DFT results

Q: What does r²SCAN give for Y2Ir4AlGe3 [P-4m2]?
A: The ε″ (interband, 3 eV) is 11 and the ε″ (interband, 5 eV) is 7.5.

Task: estimate the r²SCAN result for intermetallic CaYMg2 [P4/mmm].
Answer: ε″ (interband, 0.5 eV) 66, ε″ (interband, 0.75 eV) 37, ε″ (interband, 1 eV) 18, ε″ (interband, 1.25 eV) 16, ε″ (interband, 1.5 eV) 16 and ε″ (interband, 2 eV) 9.7

Q: What does r²SCAN give for intermetallic Pd2Bi [Cmc2_1]?
A: The ε″ (interband, 0.5 eV) is 112, the ε″ (interband, 0.75 eV) is 73, the ε″ (interband, 1 eV) is 50, the ε″ (interband, 1.25 eV) is 36, the ε″ (interband, 1.5 eV) is 27 and the ε″ (interband, 2 eV) is 19.

Q: What does r²SCAN give for intermetallic MgNiCuIn [F-43m]?
A: The ε″ (interband, 3 eV) is 9.9 and the ε″ (interband, 5 eV) is 7.5.

Q: What does r²SCAN give for the tantalum aluminum carbide Ta5Al3C [P6_3/mcm]?
A: The ε″ (interband, 0.5 eV) is 63, the ε″ (interband, 0.75 eV) is 48, the ε″ (interband, 1 eV) is 35, the ε″ (interband, 1.25 eV) is 33, the ε″ (interband, 1.5 eV) is 26 and the ε″ (interband, 2 eV) is 24.

Task: estimate the r²SCAN result for intermetallic Cu5Zn [Amm2].
Answer: ε″ (interband, 0.5 eV) 53, ε″ (interband, 0.75 eV) 20, ε″ (interband, 1 eV) 12, ε″ (interband, 1.25 eV) 15, ε″ (interband, 1.5 eV) 17 and ε″ (interband, 2 eV) 10

Q: What does r²SCAN give for the zirconium copper oxide Zr4CuO2 [Cmcm]?
A: The ε″ (interband, 0.5 eV) is 30, the ε″ (interband, 0.75 eV) is 41, the ε″ (interband, 1 eV) is 35, the ε″ (interband, 1.25 eV) is 28, the ε″ (interband, 1.5 eV) is 26 and the ε″ (interband, 2 eV) is 21.

Task: estimate the r²SCAN result for Sc2HfIr2 [P-3m1].
Answer: ε″ (interband, 0.5 eV) 18, ε″ (interband, 0.75 eV) 12, ε″ (interband, 1 eV) 9.8, ε″ (interband, 1.25 eV) 11, ε″ (interband, 1.5 eV) 12 and ε″ (interband, 2 eV) 23